{"formula": "Ba2SH2", "sg": "P-3m1", "xc": "DFT-LDA", "ΘD (elastic) [K]": 253.0}
{"formula": "AgIn2BiI6", "sg": "R3", "xc": "AM05", "ΘD (elastic) [K]": 73.45}